Within DFT-HSE06, CaAl2O4 (P63) is found to have a calculated band gap of 5.99 eV.
ScClF6 (Cmcm) was studied in DFT-HSE06, where its calculated band gap equals 5.41 eV.